Compound	Space group	Functional	Result
GaMoO3	C2/c	Boltzmann equation in r2SCAN+U	off-diagonal share of the phonon thermal conductivity at 300 K (Hubbard-corrected r2SCAN) 2.62 %; mean relative phonon linewidth at 300 K (r2SCAN+U) 1.1 %
monoclinic bismuth manganite	C2/c	Boltzmann equation in r2SCAN+U	off-diagonal share of the phonon thermal conductivity at 300 K (Hubbard-corrected r2SCAN) 20.76 %; mean relative phonon linewidth at 300 K (r2SCAN+U) 3.5 %
copper titanate	P-1	Boltzmann equation in r2SCAN+U	off-diagonal share of the phonon thermal conductivity at 300 K (Hubbard-corrected r2SCAN) 6.55 %; mean relative phonon linewidth at 300 K (r2SCAN+U) 2.5 %
V2SrO5	Pmmn	Boltzmann equation in r2SCAN+U	off-diagonal share of the phonon thermal conductivity at 300 K (Hubbard-corrected r2SCAN) 3.51 %; mean relative phonon linewidth at 300 K (r2SCAN+U) 1.5 %
Ga2Fe2Sb2O9	Pbam	Boltzmann equation in r2SCAN+U	off-diagonal share of the phonon thermal conductivity at 300 K (Hubbard-corrected r2SCAN) 12.4 %; mean relative phonon linewidth at 300 K (r2SCAN+U) 4.0 %
Ti3Zn2O8	P63mc	Boltzmann equation in r2SCAN+U	off-diagonal share of the phonon thermal conductivity at 300 K (Hubbard-corrected r2SCAN) 21.69 %; lattice thermal conductivity anisotropy κ_max/κ_min at 300 K (r2SCAN+U, BTE) 1.43; minimum over directions of the lattice thermal conductivity κ_l at 300 K from Boltzmann transport using r2SCAN with a Hubbard U correction 3.08 W/m-K; mean relative phonon linewidth at 300 K (r2SCAN+U) 5.1 %; κ_l,avg (300 K, phonon BTE, r2SCAN+U) 3.96 W/m-K
popovite (Cu5O10As2)	-	Boltzmann equation in r2SCAN+U	off-diagonal share of the phonon thermal conductivity at 300 K (Hubbard-corrected r2SCAN) 18 %; mean relative phonon linewidth at 300 K (r2SCAN+U) 4.0 %
Mn3WO6	R-3	Boltzmann equation in r2SCAN+U	off-diagonal share of the phonon thermal conductivity at 300 K (Hubbard-corrected r2SCAN) 32.72 %; mean relative phonon linewidth at 300 K (r2SCAN+U) 6.0 %
PtMnDy2O6	P21/c	Boltzmann equation in r2SCAN+U	off-diagonal share of the phonon thermal conductivity at 300 K (Hubbard-corrected r2SCAN) 14.28 %; mean relative phonon linewidth at 300 K (r2SCAN+U) 3.3 %
Ni3Na2O5	P-1	Boltzmann equation in r2SCAN+U	off-diagonal share of the phonon thermal conductivity at 300 K (Hubbard-corrected r2SCAN) 5.33 %; mean relative phonon linewidth at 300 K (r2SCAN+U) 1.3 %
MnRbIO6	P312	Boltzmann equation in r2SCAN+U	off-diagonal share of the phonon thermal conductivity at 300 K (Hubbard-corrected r2SCAN) 1.74 %; mean relative phonon linewidth at 300 K (r2SCAN+U) 1.0 %
copper(II) chromate	P-1	Boltzmann equation in r2SCAN+U	off-diagonal share of the phonon thermal conductivity at 300 K (Hubbard-corrected r2SCAN) 6.26 %; mean relative phonon linewidth at 300 K (r2SCAN+U) 2.3 %